{"compound": "amorphous InGaZnO4", "system": "O atom (bonded to 1 In, 1 Ga and 2 Zn; 2.87 Å from the defect) at interstitial H (charge +1; as a hydroxyl; nearest metals Zn at 2.5 Å, Zn at 2.5 Å, In at 2.6 Å, Zn at 2.7 Å and Ga at 3.1 Å)", "method": "r²SCAN", "remark": "not checked against measurements; a learned potential made the glass; includes a lasting rearrangement of the glass; without the cell's charged background, about 0.2 eV higher per unit of positive charge; with the core hole its sign may differ", "initial-state chemical shift of the O 1s binding energy from its mean in the defect-free film [eV]": 0.13, "initial-state O 1s core-level shift (CLS) from the same atom's binding energy in the pristine structure [eV]": 0.00}